With PBEsol, we obtain for the (11-20) surface of LiReO3 (space group R3c) (5.1 Å film) a density of states within about 0.2 eV of the Fermi energy of 0.353 states/eV per atom. With r2SCAN, we obtain for As at the Ge position (site 1 of 3) in Rh5Ge7 (space group I4mm) (1/21 substitution) a unit-cell edge length a of 8.007 Å, a lattice constant c of 6.069 Å, a mean dopant–neighbour distance over the 5 closest atoms of 2.496 Å and a relative change in volume per atom of 0.081 %. With PBEsol, we obtain for a (110) thin film of MgTi2Mo (thickness t ≈ 9 Å (ordered-cell indices), Ca substitution at the outermost Mg sites) a mean nearest-neighbor separation of 2.647 Å, a z_max − z_min of the atomic positions of 8.601 Å and a substituent–host NN distance in the slab of 3.205 Å. With r2SCAN, we obtain for Mn at the Ti position in TiAu2 (space group I4/mmm) (1/9 substitution) a density of states within about 0.4 eV of the Fermi energy of 0.500 states/eV per atom, a spin polarisation of the electronic states near the Fermi level of 31.33 %, a net μ_spin per cell of 7.716 μB and a max. atomic spin moment ms of 4.373 μB. Calculations on a sheet of HfNb2Te6 (space group C2/m) (1 layer) with LDA yield a density of states within about 0.2 eV of the Fermi energy of 0.730 states/eV per atom. Calculations on N at the O position (site 3 of 3) in a sheet of NpSeO5 (doped with 5% nitrogen) with HSEsol yield a theoretical highest occupied to lowest unoccupied eigenvalue gap of 2.393 eV, a net μ_spin per cell of 3 μB and a max. atomic spin moment ms of 1.114 μB. With MGGAC, we obtain for P at the Po position in Ba2CuPoO6 (space group Fm-3m) (1/4 substitution) a density of states within about 0.4 eV of the Fermi energy of 0.411 states/eV per atom. With HSE06, we obtain for VRhMn2Se8 (space group P-1) a max. atomic spin moment ms of 3.647 μB. With HSE06, we obtain for the (10-10) surface of Sc4PtCu2Ga (space group R-3m) (6.6 Å film) a theoretical band gap Eg of 0.0 eV. With r2SCAN, we obtain for the (11-20) face of InSnSb (space group P3m1) (6.4 Å thick film) a theoretical band gap Eg of 0.0 eV. Calculations on the (100) face of ordered In0.8Ga0.2As (space group I-4m2) (6.4 Å thick film) with HSE06 yield a mean nearest-neighbor separation of 2.584 Å, a film thickness t from the outermost nuclear positions of 4.809 Å and a shortest interatomic contact of 2.463 Å. With HISS, we obtain for the (010) face of Zn2SiF8 (space group C2/m) (9.7 Å thick film) a CBM depth below vacuum of 3.7 eV. With r2SCAN, we obtain for Hf substituting for Zr (14-fold site) in Zr5Ga4 (space group P63/mcm) (1 in 20) a unit-cell edge length a of 8.378 Å, a lattice constant c of 5.741 Å, a mean dopant–neighbour distance over the 14 closest atoms of 3.139 Å and a relative change in volume per atom of -0.120 %. Calculations on a neutral Sr vacancy in Sr2Pd4GeAs3 (space group P-4m2) (relative to the pure elements, supercell of 30 atoms) with r2SCAN yield a formation enthalpy of 4.0 eV. With HISS, we obtain for Si at the Al position in Ag7Al (space group Fm-3m) (1/4 substitution) a density of states within about 0.4 eV of the Fermi energy of 0.190 states/eV per atom. With r²SCAN+SOC, we obtain for the (010) face of YIr2B2 (space group Fddd) (9.2 Å thick film) a WF of 4.6 eV. With HSE03, we obtain for neutral interstitial B in WRh7 (space group Fm-3m) (periodic cell with 32 atoms) a density of states within about 0.4 eV of the Fermi energy of 0.786 states/eV per atom. Calculations on the (100) face of MoAl4 (space group I4/m) (16.4 Å thick film) with LDA yield a density of states within about 0.2 eV of the Fermi energy of 0.576 states/eV per atom. Calculations on a (100) thin film of SrAu4ZnIn (approximately 7 Å thick, with Ag on the outermost Au sites) with HISS yield a WF of 3.9 eV. Calculations on the (10-11) surface of D019 Fe3Ge (space group P63/mmc) (9.0 Å film) with PBEsol yield a WF of 4.4 eV. Calculations on neutral interstitial C in Mo12PtSi3 (space group Pmmm) (relative to the pure elements, supercell of 32 atoms) with r²SCAN+SOC (remark: doubtful: it includes the strain energy of another functional's geometry) yield a formation enthalpy of 3.0 eV. With r²SCAN+D3(BJ), we obtain for an atomically thin sheet of Cu2Sb2S5 (space group C2/m) (2L) a WF of 6.0 eV. Calculations on Ag at the Pd position (site 1 of 4) in Hf2Pd9Sn (space group P4/mmm) (1/18 substitution) with PBEsol yield a substitution energy of 1.0 eV. With PET-MAD-S 1.6 (machine-learned potential), we obtain for PtPdSi2 (space group P21/m) a cell volume per atom of 15 Å^3/atom. Calculations on the (100) surface of KCuO2 (space group Cmcm) (6.7 Å film) with HSE06 yield a CBM depth below vacuum of 2.9 eV. Calculations on a neutral Sc vacancy (site 2 of 4) in Sc3ZrO (space group Cm) (periodic cell with 30 atoms) with r2SCAN yield an average outward movement of the atoms coordinating the defect site of 0.164 Å and a max. displacement of host atoms of 0.175 Å. With TASK, we obtain for the (100) face of Cs2MgSnTe4 (space group I-42m) (4.5 Å thick film) a CBM depth below vacuum of 3.0 eV. With HISS+SOC, we obtain for P substituting for N in BaLaNO (space group Pmc21) (25% P) a theoretical largest energy gap near the Fermi level of 2.468 eV and a theoretical highest occupied to lowest unoccupied eigenvalue gap of 2.468 eV. With r2SCAN, we obtain for a neutral Mn vacancy (site 1 of 3) in Mn5FeCo6 (space group Cmmm) (periodic cell with 36 atoms) an average outward movement of the atoms coordinating the defect site of -0.131 Å and a max. displacement of host atoms of 0.141 Å. With HISS, we obtain for the (001) face of PbO2 (space group C2/m) (8.4 Å thick film) a theoretical band gap Eg of 1.6 eV. When bulk PbO2 (β, P42/mnm) is measured, the optical gap is 1.7 eV. With HSE06+D3, we obtain for an atomically thin sheet of InSnSe3 (space group P-31m) (2L) an ionization energy of 6.1 eV. With HISS, we obtain for Rb2NiBr5 (space group I4mm) a max. atomic spin moment ms of 1.276 μB.